{"formula": "glassy GeS2", "case": "reaction S-S + HBr → S-Br + H-S of one molecule with one S-S bond, at one 2.06 Å bond picked for a low product, with the attacked S bonded to 1 S and 1 Ge, and the leaving S to 1 S and 1 Ge at an angle of 114° to the bond, with the molecule beside it, before it reacts", "xc": "r²SCAN+rVV10", "remark": "a learned potential made the glass", "S···S separation between the attacked centre and the departing atom [angstrom]": 2.06, "separation between the S under attack and the incoming molecule's Br [angstrom]": 3.68, "distance between the attacking molecule's bromine and the transferring hydrogen [angstrom]": 1.43, "distance between the leaving-group sulfur and the transferring hydrogen [angstrom]": 5.83}
{"formula": "aqueous cleavage of the Si-Si bond of SiH(OSiH3)(SiH3)-SiH3 (a cluster model of silicon's native oxide) by F⁻ with NH4⁺", "case": "with 3 extra water molecules treated explicitly, 1 mol L⁻¹ preassembled etchant, via an associative pathway", "xc": "ωB97M-V/SMD//B3LYP-D4", "remark": "this method missed its lab check", "free energy of the pre-reaction complex with respect to the isolated reactants at 25 °C [kJ mol⁻¹]": 15.2, "free energy of intermediate 1 (adduct) at 25 °C with respect to the separated reactants [kJ mol⁻¹]": 27.1, "relative Gibbs energy ΔG of INT2 (bond cleaved, incoming group bound to the central atom, 25 °C, separated reactants as zero) [kJ mol⁻¹]": 60.2, "relative free energy of TS3 (2 H transfers, 25 °C, isolated reactants = 0) [kJ mol⁻¹]": 73.1, "relative Gibbs energy of the post-reaction complex (25 °C, separated reactants as zero) [kJ mol⁻¹]": -75.0}
{"formula": "ordered Hf0.5Zr0.5O2", "sg": "Pc, monoclinic", "case": "C_O-La_Zr pair, polar orthorhombic phase, Hf and Zr in alternate (001) planes, charge 0, spin 1/2, on the O site with 1 Hf and 2 Zr at a mean 2.11 Å, about C1 symmetry, nucleus: La with 7 O at 2.33 to 2.97 Å and 1 C at 2.53 Å, part of the defect, 2.53 Å from the atom with the most spin", "xc": "PBEsol on HSE06 geometries", "spin-up minus spin-down electron count in the atom's Voronoi cell [electrons]": 0.029}
{"formula": "Sn-O hydrolysis step in acidic wet etching of SnO2 (modeled by the Sn(OH)2F-OSn(OH)3 cluster) with aqueous H3O⁺", "case": "reactants plus 3 explicit H2O, etchant conc. 1 M, hydrolysis route", "xc": "LC-ωPBE-D3(BJ)/SMD//B3LYP-D4", "remark": "this method missed its lab check; the metal has fewer neighbors than in many solids, so may react far more easily than its film; the metal may hold too few waters; ωB97M-V's barriers on metals are below measured ones; forms with a further bridge, which can be much lower, were left out", "Gibbs free energy barrier at 25 °C (largest rise from the reactants or any preceding minimum) [kJ mol⁻¹]": 51.7, "log10 of the per-bond transition state theory rate in s⁻¹ at 25 °C in 1 M etchant": 3.7}
{"formula": "clean RuAl(110) surface", "case": "ordered monolayer of the carboxylic acid C12H24O2 (R-COOH → RCOO* + ½ H2, R = undecyl), molecular coverage 5.32 nm⁻², 2 per periodic cell", "xc": "rev-vdW-DF2", "remark": "this kind of calculation missed its lab check; r2SCAN+rVV10's magnetism here may be an artefact", "monolayer thickness d between the uppermost atoms of the uncoated substrate and of the molecules, neglecting H [angstrom]": 15.4}
{"formula": "non-crystalline Ga2O3", "case": "O atom (bonded to 3 Ga at 1.84 to 1.94 Å) (the highest in coupling of 3 such), pristine structure from quench run 5", "xc": "r²SCAN with semicore states", "remark": "such values missed their lab check; a learned potential made the glass", "¹⁷O quadrupole coupling C_Q (eQV_zz/h) [MHz]": 4.43}
{"formula": "gas-phase formation of WO(CH3O)3F and HF from WO(CH3O)2F2 and CH3OH by protonolysis", "xc": "transition-state theory with Eckart tunneling on PBE0-D3(BJ)//ωB97X-D3(BJ)", "remark": "the same calculation in ωB97M-V missed its lab check on rates; overstated, as the saddle lies below the reactants", "log₁₀ of the second-order rate constant (cm³ molecule⁻¹ s⁻¹) in the infinite-pressure limit at 100 °C": -14.4, "log₁₀ of the second-order rate constant (cm³ molecule⁻¹ s⁻¹) in the infinite-pressure limit at 200 °C": -14.5, "log₁₀ of the second-order rate constant (cm³ molecule⁻¹ s⁻¹) in the infinite-pressure limit at 300 °C": -14.6, "log₁₀ of the second-order rate constant (cm³ molecule⁻¹ s⁻¹) in the infinite-pressure limit at 400 °C": -14.6}
{"formula": "ordered Ga0.75Al0.25P", "sg": "P-43m, cubic", "case": "Pt_i defect, chemically ordered alloy", "xc": "r²SCAN with HSE06 band edges", "remark": "a lower state may be missing", "lowest value of q among the stable charge states [e]": 0.00}
{"formula": "(0001) face of beta-Si3N4 carrying 6.0 NH2 sites and 6.0 NH sites per nm²", "case": "band of the symmetric C-H stretch of CH3 bonded to C (one mode per cell) at the reacting site after the step N-Hf(NH2)(NEtMe)2* + NH3 → N-Hf(NH2)2(NEtMe)* + HNEtMe (earlier: Hf(NEtMe)4 binds at N-H and loses NEtMe as HNEtMe, then NH3 replaces the grafted group's NEtMe with NH2, releasing HNEtMe), slab model with a cell area of 1.5 nm²", "xc": "DFT-PBEsol", "remark": "not checked against measurements; the product may have lower forms; rough, from few k-points", "IR band intensity per simulation cell (sum over both field directions parallel to the surface) [km/mol]": 34}
{"formula": "Zr/AlN(10-10) (single adatom, bare surface)", "xc": "r²SCAN+rVV10", "shortest interatomic distance to N at the equilibrium adsorption site (lowest in energy) [angstrom]": 2.07, "height above the topmost atom of the clean surface at the most stable adsorption site [angstrom]": 1.57, "Bader charge q in the most favorable site [e]": 1.02, "absolute Hirshfeld spin moment of the adatom at its most stable site [Bohr magnetons]": 0.88}
{"formula": "(110) CuCl", "case": "ligand transfer Cl* + Hhfac → hfac* + HCl, which hands hfac to a top Cu atom (originally bonded to 3 Cl), in-plane supercell area: 1.60 nm2", "xc": "RPBE//r²SCAN+rVV10", "remark": "r2SCAN+rVV10 missed its lab check on barriers; a lower path may exist; no saddle was found; the product has a lower form; the whole slab distorted, so it may not be the real surface", "activation energy from the adsorbed state [eV]": 0.99, "overall activation energy with desorption included, taken as the largest climb from any state to a later one [eV]": 1.60}
{"formula": "gaseous TiMeCl", "case": "name: chloro(methyl)titanium", "xc": "G0W0@ωB97X-D3(BJ)//ωB97X-D3(BJ)", "remark": "not checked against measurements", "EB of occupied level 1 (numbered from the HOMO, degenerate levels grouped) [eV]": 7.7, "EB of occupied level 2 (numbered from the HOMO, degenerate levels grouped) [eV]": 8.6, "EB of occupied level 3 (numbered from the HOMO, degenerate levels grouped) [eV]": 9.7, "EB of occupied level 4 (numbered from the HOMO, degenerate levels grouped) [eV]": 9.7, "EB of occupied level 5 (numbered from the HOMO, degenerate levels grouped) [eV]": 11.4, "EB of occupied level 6 (numbered from the HOMO, degenerate levels grouped) [eV]": 11.4}
{"formula": "amorphous indium-gallium oxide (1:1 In:Ga)", "case": "O atom (bonded to 3 In; 3.07 Å from the defect) at an O vacancy with one H 3.3 Å away (charge -1; as H on metal; the missing O was bonded to 1 In and 2 Ga; the metals nearest to the vacant site are In at 1.5 Å, Ga at 1.7 Å, Ga at 2.7 Å, Ga at 3.5 Å and In at 3.7 Å)", "xc": "HSE06 on r²SCAN geometries", "remark": "such values missed their lab check; a learned potential made the glass; metals trap two of the electrons, and in HSE06 such forms are almost never as stable as charge +1", "¹⁷O quadrupole coupling C_Q (eQV_zz/h) [MHz]": 5.46}
{"formula": "a Si vacancy with added 2 H near the interface of Si2N2O on Si(001)", "case": "3.5 Å into the Si from interface 1", "xc": "DFT-r2SCAN", "remark": "one site in one model; a nearby site is lower; a lower state of another sort isn't counted; a broken-symmetry spin state; not checked against measurements", "Eb relative to 2 free H atoms (positive if bound), at fixed charge q = -1 [eV]": 6.57}
{"formula": "gallium on the silicon site near the interface of SiO2 on polar-face Al0.25Ga0.75N", "case": "a-SiO2/Al0.25Ga0.75N(000-1) N-face, interface 2, 5.8 Å into the a-SiO2, site bonded to 4 O", "xc": "DFT-r2SCAN", "remark": "one site in one model; a metastable level in HSE06; includes a wider rearrangement of the stack; involves a charge at which the stack's own anions bond to each other; not converged with the cell's size; the same calculation in HSE06 missed its lab check", "(+2/0) charge transition level above the VBM of Al0.25Ga0.75N [eV]": 0.00}
{"formula": "CH3CCH2* dissociation to CH2CCH2* + H* on the HfN(100) surface exposing both Hf and N", "xc": "RPBE//rev-vdW-DF2", "ETS − EIS, with the adsorbed reactant as initial state [eV]": 1.00}
{"formula": "zinc-blende InAs", "sg": "F-43m", "case": "Pb on In's site, charge +1, no free-carrier scattering, 1e20 defects/cm³", "xc": "HSE06 (partly with r²SCAN force constants) + T-matrix and Boltzmann transport", "remark": "the same calculation in r2SCAN missed its lab check on dopants that give free carriers; the defect's scattering is probably a little low", "reduction in lattice thermal conductivity at 300 K [%]": 31, "additional thermal resistivity at 300 K [m K/kW]": 17}
{"formula": "cubic boron monoarsenide", "case": "Ti_B defect, N↑ − N↓ equivalent to 1 μB at q = 0 and 2 μB at q = -1", "xc": "HISS", "remark": "such values missed their lab check", "photoluminescence linewidth at 0 K for recombination of a conduction-band electron with the defect in charge state 0 [eV]": 0.07, "PL FWHM (0 K, hole capture, initial charge -1) [eV]": 0.07}
{"formula": "unmodified rhodium (111)", "case": "ordered monolayer of the amine C4H11N (R-NH2 → RNH2*, R = butyl)", "xc": "r²SCAN+rVV10 on rev-vdW-DF2 geometries", "remark": "this kind of calculation missed its lab check", "surface density that minimises the energy per adsorbed molecule (4.02, 4.6 and 5.36 compared) [molecules/nm²]": 4.02}
{"formula": "glassy Al3O3N", "case": "reaction Al-O + HBr → Al-Br + H-O of one molecule with one Al-O bond, single representative site, d(Al–O) = 1.76 Å, attacked Al coordination: 2 O + 2 N, leaving O coordination: 3 Al, ∠Al–O–Al = 93° and 137° to the breaking bond", "xc": "rev-vdW-DF2 on r²SCAN+rVV10 geometries", "remark": "the same calculation in r2SCAN+rVV10 missed its lab check on reaction energies; a learned potential made the glass; other bonds change too; the search is unsure in glasses with a metal; the attacked bond doesn't fully break", "overall reaction energy from the free gas molecule and guest-free glass to the product (negative if downhill) [eV]": 3.04}
{"formula": "Co (cobalt metal)", "sg": "Fm-3m, cubic", "case": "P_i defect, spin-polarized (FM), other low-energy site, CN(P–Co) = 6, host Co shifted off ideal sites, 1.32 Å to the nearest ideal Co site", "xc": "RPBE", "nearest P–Co separation [angstrom]": 2.03}
{"formula": "amorphous mixed oxide of indium, gallium and zinc in the atomic proportions 3:1:1", "case": "O atom (bonded to 3 In and 1 Ga; 3.02 Å from the defect) at an O vacancy holding two H (charge +2; as one H on metal and a hydroxyl; the missing O was bonded to 3 In and 1 Zn; nearest metals In at 2.1 Å, In at 2.2 Å, Zn at 2.7 Å, In at 2.7 Å and Zn at 2.9 Å)", "xc": "DFT-r2SCAN", "remark": "not checked against measurements; a learned potential made the glass; without the cell's charged background, about 0.2 eV higher per unit of positive charge; with the core hole its sign may differ", "initial-state O 1s binding energy relative to the average for oxygen in the defect-free film [eV]": 0.37, "O 1s binding energy shift in the initial-state approximation, relative to the same atom without the defect [eV]": 0.05}
{"formula": "bare monoclinic HfO2(001)", "case": "surface Hf atom (bonded to 4 O, and to Cl of the adsorbate; 0.8 Å below the adsorbate-free surface's top heavy atom) beside intact adsorbed AlMe2Cl, coverage 0.95 per nm²", "xc": "r²SCAN ΔSCF on r²SCAN+rVV10 geometries", "remark": "its lab check passed, but had no case like this; the surface is metastable, as it has a lower form; its calibration, in a metal, may not carry over; a bond of the surface opens; less sure for a transition metal in a compound", "Hf 4f7/2 core-level binding energy (CLBE, from the surface's pre-adsorption vacuum level, aligned to one measured peak) [eV]": 22.14}
{"formula": "a shorted capacitor of polar (Pca21) HfO2 (001) between Mo(110) electrodes", "case": "8 cation planes thick, bcc Mo strained to fit the film, abrupt single-domain model, polarization counted from cubic fluorite, with 1/2 H added for each outermost cation at its top interface, polarized away from the top interface", "xc": "RPBE on r²SCAN+rVV10 geometries", "remark": "not checked against measurements", "internal electric field along the film normal (positive along the polarization) [MV/cm]": 3.0}
{"formula": "surface reaction Ir(CH2CHCH2)(CO)3_ads → Ir(CH2CHCH2)(CO)2_ads + CO_ads on Ir(211) with an O precoverage of 7.7 × 10¹⁴ atoms/cm²", "case": "periodic surface cell of 1.82 square nanometres", "xc": "RPBE//rev-vdW-DF2", "remark": "an adsorbed state may be short-lived; it may split as it lands; the reactant is unbound in this method, so this means little", "ETS − EIS, with the adsorbed reactant as initial state [eV]": 0.48}
{"formula": "SiHCl3(ads) → SiHCl2(ads) + Cl(ads) over Cp-precovered (1.9 per nm²) Ni/Si-terminated NiSi(111)", "case": "periodic surface cell of 1.54 square nanometres", "xc": "RPBE//rev-vdW-DF2", "remark": "not checked against measurements", "ΔE of reaction with adsorbates at infinite separation [eV]": -1.25}
{"formula": "reaction 31 Ni(Me-amd)2(g) + 12 SiHCl3(g) → Ni31Si12(s) + 62 CH3NC(CH3)NCH2(g) + 19 H2(g) + 36 HCl(g)", "case": "Me-amd: N,N'-dimethylacetamidinate", "xc": "ωB97M(2) with measured sublimation enthalpies and rev-vdW-DF2's formation energy of the solid", "remark": "the same calculation in ωB97M-V missed its lab check", "ΔHr at 298 K [eV]": 76.70}
{"formula": "SiC (carborundum)", "sg": "P6_3mc, hexagonal", "case": "brittle cleavage parallel to the (01-12) crystallographic plane, 4H polytype, a corrugated cut whose sides interlock by 0.10 Å, with C outermost on one side and Si on the other", "xc": "DFT-r2SCAN", "remark": "on a k-mesh that may miss the band edges", "calculated Eg with the two halves rigidly pulled apart by 0.15 Å [eV]": 2.56, "calculated Eg with the two halves rigidly pulled apart by 0.3 Å [eV]": 2.36, "calculated Eg with the two halves rigidly pulled apart by 0.45 Å [eV]": 1.92, "calculated Eg with the two halves rigidly pulled apart by 0.6 Å [eV]": 1.43, "calculated Eg with the two halves rigidly pulled apart by 0.65 Å [eV]": 1.27, "calculated Eg with the two halves rigidly pulled apart by 0.8 Å [eV]": 0.77}
{"formula": "gas-phase oxidative addition of CH4 to Ru(PF3)4 to form RuH(CH3)(PF3)4", "xc": "ωB97M-V//ωB97X-D3(BJ)", "remark": "this method missed its lab check on transition metals' reaction enthalpies", "enthalpy change of the reaction at 298 K [kJ mol⁻¹]": -82.9, "ΔG of reaction at 100 °C and 1 bar [kJ mol⁻¹]": -24.7, "ΔG of reaction at 200 °C and 1 bar [kJ mol⁻¹]": -9.3, "ΔG of reaction at 300 °C and 1 bar [kJ mol⁻¹]": 5.8, "ΔG of reaction at 400 °C and 1 bar [kJ mol⁻¹]": 20.7}
{"formula": "reaction W((CH3)3CN)2(N(CH3)2)2(g) + BH3(g) → W(s) + BH2N(CH3)2(g) + HN(CH3)2(g) + 3 C2H4(g) + 2 HCN(g) + 2 H2(g)", "xc": "r²SCAN+rVV10//rev-vdW-DF2", "remark": "this method missed its lab check, putting depositions too far uphill", "electronic reaction energy ΔEr [eV]": 6.01, "free energy change of the reaction at 200 °C, 1 bar of each gas [eV]": 0.31, "free energy change of the reaction at 300 °C, 1 bar of each gas [eV]": -0.73, "free energy change of the reaction at 400 °C, 1 bar of each gas [eV]": -1.76}
{"formula": "the reaction Si2Cl6* → SiCl2SiCl3* + Cl* on Si-terminated CoSi2(111) precovered with 2.7 (EtCp) per nm²", "case": "1.49 nm² cell", "xc": "rev-vdW-DF2", "remark": "this method missed its lab check on clean surfaces' barriers; the barrier may be too high, as the path starts above the reactants' lowest state; the layer rearranges into a higher form than its reference, and a lower one may exist; the barrier may be too low, as DFT didn't follow the whole path", "ETS − EIS, with the adsorbed reactant as initial state [eV]": 1.73, "transition-state energy relative to the gas-phase reactant [eV]": 1.31}
{"formula": "amorphous indium-zinc oxide (5:1 In:Zn)", "case": "In atom (bonded to 6 O; 3.89 Å from the defect) at an O vacancy holding one H (charge +1; as H on metal; the missing O was bonded to 3 In; nearest metals In at 1.9 Å, In at 2.0 Å, In at 2.1 Å, In at 3.6 Å and In at 3.7 Å)", "xc": "LAK on r²SCAN geometries", "remark": "such values missed their lab check, which had only other elements; a learned potential made the glass", "¹¹⁵In nuclear quadrupole coupling constant (C_Q) [MHz]": 169}